Q: What does r2SCAN+rVV10 give for a freestanding (101)-oriented monoclinic HfO2 (P21/c) thin film with a thickness of 5 cation layers (bare) (remark: not checked against measurements)?
A: The surface energy (mean of both faces) is 2.1 J/m2, the energy relative to the bulk monoclinic (P21/c) phase is 1068.9 meV per cation and the magnitude of the difference between its faces' vacuum levels is 0.72 eV.

Q: What does optB88-vdW//rev-vdW-DF2 give for the (111) surface plane of Mo3Si (trimolybdenum silicide) (Pm-3n) (outer planes as cut: Si/Mo3/Si/Mo3 at depths of 0.0/0.7/1.4/2.1 Å) (remark: not checked against measurements)?
A: The surface energy (at mid-range chemical potentials) is 2.8 J/m2.

Q: What does r2SCAN+rVV10 give for a Pbcn ZrO2 (100) slab in vacuum (6 cation layers) (indexed on a 5.0 × 5.6 × 5.2 Å cell, with 2 H2O taken up on each face per 29 Å² cell) (remark: this method missed its lab check; the Pbcn crystal isn't quite a minimum)?
A: The surface energy (mean of both faces, relative to the crystal and free H2O at 0 K) is -0.1 J/m2 and the energy change from the bare film (per H2O taken up, negative if favorable) is -2.189 eV.

Q: What does LDA on r2SCAN+rVV10 geometries give for a free-standing (01-12)-cut membrane of corundum-structured Al2O3 (R-3c) comprising 8 cationic layers (indexed on a 4.8 × 4.8 × 13.0 Å cell, bare) (remark: not checked against measurements)?
A: The surface energy (mean of both faces) is 2.0 J/m2, the energy relative to the bulk α (corundum, R-3c) phase is 385.7 meV per cation and the magnitude of the difference between its faces' vacuum levels is 0.00 eV.

Q: What does PBEsol on r2SCAN+rVV10 geometries give for a free-standing (010) film of 6 cation layers cut from monoclinic (P21/c) Hf0.5Zr0.5O2 (Hf and Zr in alternate planes, with 2 HCl taken up on each face per 27 Å² cell) (remark: not checked against measurements)?
A: The surface energy (mean of both faces, relative to the crystal and free HCl at 0 K) is -0.2 J/m2, the energy relative to the bulk monoclinic (P21/c) phase and free HCl at 0 K is -48.9 meV per cation and the energy change from the bare film (per HCl taken up, negative if favorable) is -1.304 eV.

Task: estimate the one-shot HSE06 on r2SCAN+rVV10 orbitals and geometries result for a free-standing (10-10) film of 6 cation layers cut from wurtzite (P63mc) ZnO (at +2% biaxial strain, bare) (remark: not checked against measurements).
Answer: surface energy (mean of both faces, relative to the equally strained crystal) 0.9 J/m2, energy relative to the bulk wurtzite (P63mc) phase without strain 172.9 meV per cation and energy of the equally strained crystal that it was cut from relative to the bulk wurtzite (P63mc) phase without strain 6.8 meV per cation

Task: estimate the RPBE on rescaled PBEsol geometries result for the (375) surface plane of CoSi2 (cobalt disilicide) (fluorite structure, unreconstructed, terrace ending in a whole Si-Co-Si layer, vicinal to (111), second lowest-energy edge termination in PBEsol at midway chemical potentials, whose least coordinated atom is Si with 5 neighbours, stoichiometric) (remark: not checked against measurements).
Answer: surface energy 1.6 J/m2

Task: estimate the LDA on rescaled PBEsol geometries result for the (1 1 -1) face of MoSi2 (moly disilicide) (C11b structure, unreconstructed, vicinal to (110), third lowest-energy edge termination in PBEsol at midway chemical potentials, whose least coordinated atom is Mo with 5 neighbours, with 1 fewer Si atom per period than the crystal and its terraces would have) (remark: not checked against measurements).
Answer: surface energy (chemical potentials midway between the pure elements' limits) 3.1 J/m2

Task: estimate the r2SCAN+rVV10//rev-vdW-DF2 result for the (101) surface of IrSi (Pnma) (outer planes as cut: Si/Si/Si/Ir2 at depths of 0.0/1.0/1.5/1.7 Å, axes: 5.6 × 3.3 × 6.3 Å) (remark: not checked against measurements).
Answer: surface energy (at mid-range chemical potentials) 2.8 J/m2

Task: estimate the r2SCAN+rVV10 result for an unsupported MgO(100) film (NaCl structure, Fm-3m, 8 cation layers) (in-plane lattice relaxed, with areas as cut, bare) (remark: not checked against measurements).
Answer: surface energy (mean of both faces) 1.2 J/m2, energy relative to the bulk rock salt (Fm-3m) phase 170.4 meV per cation and magnitude of the difference between its faces' vacuum levels 0.00 eV

Task: estimate the rev-vdW-DF2 result for the (213) surface plane of Al3Ta (tantalum trialuminide) (I4/mmm) (outer planes as cut: Al/Al/Ta/Al at depths of 0.0/0.4/0.7/1.1 Å, axes: 3.8 × 3.8 × 8.6 Å) (remark: not checked against measurements).
Answer: surface energy (at mid-range chemical potentials) 1.9 J/m2, surface energy (Al-poor limit) 1.9 J/m2 and surface energy (Al-rich limit) 1.9 J/m2

Q: What does r2SCAN on r2SCAN+rVV10 geometries give for a freestanding (110)-oriented cubic fluorite CeO2 (Fm-3m) film 5 cation layers thick (bare) (remark: not checked against measurements)?
A: The surface energy (mean of both faces) is 1.2 J/m2, the energy relative to the bulk cubic (fluorite, Fm-3m) phase is 641.6 meV per cation and the magnitude of the difference between its faces' vacuum levels is 0.00 eV.

Q: What does LDA on r2SCAN+rVV10 geometries give for a freestanding AlN thin film with (0001) orientation and 10 cation layers derived from the wurtzite structure (P63mc) (2×2 cell, with 3 × (OH⁻ added on the positive face and H⁺ added on the negative face) per 33 Å² cell) (remark: not checked against measurements)?
A: The surface energy (mean of both faces, relative to the crystal and free H2O at 0 K) is -0.2 J/m2, the energy relative to the bulk wurtzite (P63mc) phase and free H2O at 0 K is -20.9 meV per cation and the energy change from the bare film (per pair of charges put on the faces, taking up H2O, negative if favorable) is -5.616 eV.

Task: estimate the LDA on r2SCAN+rVV10 geometries result for an isolated TiO2(110) slab of 13 cation layers cleaved from bulk anatase (I41/amd) (bare) (remark: not checked against measurements).
Answer: surface energy (mean of both faces) 1.4 J/m2 and magnitude of the difference between its faces' vacuum levels 0.01 eV

Q: What does rev-vdW-DF2 give for the (201) surface plane of PtSi (platinum monosilicide) (Pnma) (outer planes as cut: Pt/Si/Pt/Pt at depths of 0.0/0.2/0.3/1.3 Å, axes: 5.7 × 3.6 × 6.0 Å) (remark: not checked against measurements)?
A: The surface energy (at mid-range chemical potentials) is 1.9 J/m2, the surface energy (Si-poor limit) is 1.8 J/m2 and the surface energy (Si-rich limit) is 2.0 J/m2.

Q: What does r2SCAN on r2SCAN+rVV10 geometries give for an unsupported 3-cation-layer slab model of the rutile (P42/mnm) SnO2 (100) surface (bare) (remark: not checked against measurements)?
A: The surface energy (mean of both faces) is 1.5 J/m2, the energy relative to the bulk rutile (P42/mnm) phase is 918.6 meV per cation and the magnitude of the difference between its faces' vacuum levels is 0.00 eV.

Q: What does PBEsol on r2SCAN+rVV10 geometries give for an unsupported 6-cation-layer slab model of the rutile (P42/mnm) GeO2 (101) surface (2×1 cell, with 1 H2O taken up on each face per 46 Å² cell) (remark: the same calculation in r2SCAN+rVV10 missed its lab check)?
A: The surface energy (mean of both faces, relative to the crystal and free H2O at 0 K) is 1.1 J/m2 and the energy change from the bare film (per H2O taken up, negative if favorable) is -1.500 eV.